## monoclinic ZrO2 (P21/c), Pt on Zr's site, net spin 1 μB at charge -3 and 0 μB at charge -4, in a metastable form at charge -4
DD-r²SCAN results
remark: one charge is never the lowest (negative U); it has rearranged away from the named sites; a lower electronic state was found; such values missed their lab check
vertical photoionization energy (electron release from charge -4): 2.51 eV

## Si-H/NH-terminated β-Si3N4(0001) at 6.0 and 6.0 nm⁻² respectively, etch step (*N)2(*NH)SiH + HF(g) + NH3(g) → (*N)2SiHF···*NH2 + NH3(g) (HF adding across the Si-N back bond (to *NH), with NH3 as the proton's relay), cell area 1.50 nm²
HSE06-D3(BJ)//r²SCAN+rVV10 results
remark: r2SCAN+rVV10 missed its lab check on barriers
activation barrier (from the adsorbed state): 1.15 eV
transition-state energy (relative to the separated reactants): 0.04 eV
reverse barrier (from the adsorbed products): 0.16 eV
overall barrier (largest rise from any state to a later one, desorption included): 1.20 eV

## (101) surface of α-cristobalite SiO2 with 4.9 Q³ silanols/nm², band of the O-C stretch of CH3 bonded to O (mixed with the bend of CH bonded to two C and Hf; 2 modes per cell) at the reacting site after the step O-H* + Hf(MeCp)2Me(OMe) → O-Hf(MeCp)2(OMe)* + CH4, 1.6 nm² surface cell
GGA-PBEsol results
remark: another conformer than in r2SCAN+rVV10; the product may have lower forms
mean length of the stretching bonds: 1.421 Å

## Ni solute at the fcc Rh Σ5 (001) twist boundary, substituted for Rh, areal solute concentration 1.38 atoms/nm²
DFT-LDA results
remark: the functionals differ on the solute's moment
magnetic moment of the Ni solute: 0.00 μB

## Ni2Al3 (P-3m1), vacancy-mediated migration of Bi, Al-substitutional, in a pair with V_Al, rich limits at Δμi = 0 or zero vacancy formation energy, whichever is reached first, without other compounds
r²SCAN results
remark: this method missed its lab check; an upper bound; diffusion in real samples may be far faster
activation energy of diffusion with equilibrium vacancies (Ni-rich): 2.79 eV
activation energy of diffusion with equilibrium vacancies (Al-rich): 3.86 eV

## TiSi2(131) (C54 structure) with mixed Si/Ti termination and subsurface interstitial S, with a < b < c, S at 1.4 atoms/nm², most stable configuration 2.15–4.3 Å beneath the surface
rev-vdW-DF2 results
remark: a host atom moved far off its site; metastable, as a structure with a displaced host atom lies over 1 eV lower
vibrational frequency of S in the fixed host (lowest of three modes): 135 cm⁻¹
vibrational frequency of S in the fixed host (middle of three modes): 173 cm⁻¹
vibrational frequency of S in the fixed host (highest of three modes): 475 cm⁻¹

## amorphous Ga-Zn oxide (Ga:Zn = 5:1), O atom (bonded to 3 Ga at 1.84 to 1.89 Å), defect-free, quenched sample 4
r²SCAN with semicore states results
remark: such values missed their lab check; a learned potential made the glass
quadrupole coupling C_Q of ¹⁷O: 5.55 MHz

## SiCl2(NH2)2 + NH3 → SiCl(NH2)3 + HCl (gas-phase protonolysis)
r²SCAN-D4//ωB97X-D3(BJ) results
remark: the same calculation in ωB97M-V missed its lab check on activation energies; the saddle lies below the separated products
activation enthalpy at 298 K (from separated reactants, singlet path): -7.1 kJ/mol

## Si0.75Ge0.25(001) channel strained to Si with HfO2/SiO2 as gate dielectric, O atom (bonded to 3 Si at 1.77 to 1.89 Å; 2.3 Å from the defect's centre; 1.9 Å into the amorphous SiO2 from the Si0.75Ge0.25/SiO2 interface at the channel's upper face) at a Si dangling bond (backed by one Ge, one O and one Si) with added S (charge +1; at the Si0.75Ge0.25/SiO2 interface at the channel's upper face) in a stack
r²SCAN ΔSCF on HSE06 geometries results
remark: atoms' shifts narrowly missed their lab check; one small model of the interface; the alloy is an ordered stand-in; the defect has rebonded away from its first site
core-level O 1s binding-energy shift (relative to the same atom without the defect): 1.66 eV

## substrate-free ZrO2 film with a thickness of 6 cation layers, cut parallel to the (001) plane of the polar Pca21 crystal, polar axis along c, 1×2 supercell, positive face with 2 added OH⁻ and negative face with 2 added H⁺, 1 substitutional Ta on Zr and 1 substitutional N on O per 53 Å² cell, dopants in the outermost cation plane on the negative side
LDA on r²SCAN+rVV10 geometries results
remark: not checked against measurements; sensitive to the arrangement of H
change on doping in the vacuum-level step (polarization's positive face minus polarization's negative face): -1.12 eV

## amorphous InGaO_x (In/Ga = 1/1), H atom (neighbours Ga at 1.61 Å (which has 3 O), In at 2.14 Å (5 O); nearest O at 2.39 and 2.48 Å) at an O vacancy holding one H (charge -1; as H on metal; the missing O was bonded to 3 In and 1 Ga; nearest metals Ga at 1.9 Å, In at 2.4 Å, In at 2.6 Å, In at 2.7 Å and In at 3.1 Å)
LAK on r²SCAN geometries results
remark: such values missed their lab check, which had only other elements; a learned potential made the glass; it may ionize in a larger cell; metals trap two of the electrons, and in HSE06 such forms are almost never as stable as charge +1; includes a lasting rearrangement of the glass
quadrupole coupling C_Q of ²H: 0.065 MHz
field-gradient asymmetry η: 0.46

## reaction Al(dmap)(CH3)* → Al(dmap)* + CH3* on Al-terminated NiAl(100), dmap: 1-dimethylamino-2-propoxide
RPBE//rev-vdW-DF2 results
remark: this method puts whole depositions too far uphill
reaction energy (each species adsorbed separately): -0.46 eV

## V_O + H near the interface of a-HfO2 on a-Al2O3, a-Al2O3 side of interface 1, d = 0.9 Å
r²SCAN results
remark: one site in one model; shallow levels aren't counted; the passivant doesn't stay bonded at the defect; a nearby site is lower; a lower state of another sort isn't counted; includes a wider rearrangement of the stack; its depth differs with its charge
stable charge with the Fermi level at the VBM of amorphous HfO2: 3 e
stable charge with the Fermi level at the CBM of amorphous HfO2: -1 e

## BaF2 (111), reaction Ba* + 2 F* + 2 NH3(g) → Ba vacancy + BaF2(NH3)2(g) at a top Ba atom (originally bonded to 7 F), 1.48 nm² supercell
RPBE//r²SCAN+rVV10 results
remark: not checked against measurements
overall reaction energy per atom removed: 3.35 eV

## amorphous multicomponent oxide with In, Ga and Zn cations in a mole ratio of 2:3:1, O atom (bonded to 3 In and 1 Zn; 2.87 Å from the defect) at interstitial H (charge -1; as a hydroxyl; nearest metals In at 2.6 Å, In at 2.7 Å, In at 2.7 Å, In at 2.8 Å and In at 2.9 Å)
HSE06 on r²SCAN geometries results
remark: such values missed their lab check; a learned potential made the glass; it may ionize in a larger cell; metals trap two of the electrons, and in HSE06 such forms are almost never as stable as charge +1; includes a lasting rearrangement of the glass
quadrupole coupling C_Q of ¹⁷O: -1.41 MHz

## tetragonal strontium titanate, Co-for-Ti substitution (CoTi), Q = -1, S = 2, ~C1
HSE results
remark: the ground state is unsure; some of the distortion may be the host's own
net spin on all the Co atoms: 3.19 electrons
net spin on all the O atoms: 0.74 electrons
net spin on all the Sr atoms: -0.01 electrons
net spin on all the Ti atoms: 0.08 electrons

## amorphous In-Ga-Zn oxide (In:Ga:Zn = 3:2:1), In atom (bonded to 5 O; to 6 O without the defect; 2.30 Å from the defect) at interstitial H (charge -1; as a hydroxyl; nearest metals Ga at 2.3 Å, In at 2.3 Å, In at 2.6 Å, In at 2.9 Å and Ga at 2.9 Å)
r²SCAN results
remark: not checked against measurements; a learned potential made the glass; it may ionize in a larger cell; metals trap two of the electrons, and in HSE06 such forms are almost never as stable as charge +1; without the cell's charged background, about 0.2 eV higher per unit of positive charge; with the core hole its sign may differ
initial-state In 1s binding-energy shift (relative to its element's mean in the defect-free film): -0.12 eV
initial-state In 1s binding-energy shift (relative to the same atom without the defect): -0.12 eV

## the product complex of the gas-phase abstraction MoH2(EtCp)2 + O → MoH(EtCp)2 + OH, triplet
ωB97X-D3(BJ) results
entropy at 298 K and 1 bar relative to the separated reactants: -101.0 J/(mol K)
Mo-O distance (additional bond between the two reactants): 1.96 Å
Mo-O Mayer bond order (additional bond between the two reactants): 0.97
total Hirshfeld charge on the first reactant's atoms: 0.38 e
net spin population on the first reactant's atoms: 1.92

## amorphous multicomponent oxide with In, Ga and Zn cations in a mole ratio of 1:4:1, O atom (bonded to 2 Ga and 1 Zn at 1.82 to 1.98 Å) (the higher in coupling of 2 such), pristine, quenched model 3
r²SCAN with semicore states results
remark: such values missed their lab check; a learned potential made the glass
quadrupole coupling C_Q of ¹⁷O: 5.47 MHz

## V2AlC (P63/mmc), Pd on V's site
optB86b-vdW on r²SCAN geometries results
remark: not checked against measurements
solution energy (against bulk Pd and bulk V): 1.93 eV

## single oxygen vacancy with an added NH unit near the amorphous La2O3/amorphous SiO2 heterointerface, a-La2O3 side of interface 1, d = 0.5 Å
HSE results
remark: one site in one model; the passivant doesn't stay bonded at the defect; an unsure charge correction; its depth differs with its charge; this method missed its lab check
transition level above valence band of amorphous La2O3 (+3/0): 1.67 eV

## gaseous HSO2, name: hydridodioxosulfur
binary-encounter-Bethe (BEB) theory on G0W0 levels//ωB97X-D3(BJ) results
remark: this method missed its lab check
peak total electron-impact ionization cross section: 6.26 Å²

## Si–Si bond cleavage in the silicon cluster model SiH(SiH3)F-SiH3 by OH⁻ in the presence of N(CH3)4⁺ in aqueous solution, reactants plus 3 explicit H2O, preformed etchant complex conc. 1 M, associative mechanism
LC-ωPBE-D3(BJ)/SMD//B3LYP-D4 results
remark: this method missed its lab check; no saddle was found, so a constrained structure stands in for it; in ωB97M-V/SMD it lies below a neighboring minimum, so is no barrier from that side
Gibbs energy of the first transition state relative to the separated reactants (Si-O forms and H transfer, 25 °C): 27.6 kJ/mol

## the transition state of the gas-phase protolysis GaClF2 + HCl → GaCl2F + HF, singlet path
ωB97X-D3(BJ) results
H-F distance (forming bond): 1.35 Å
H-F Mayer bond order (forming bond): 0.25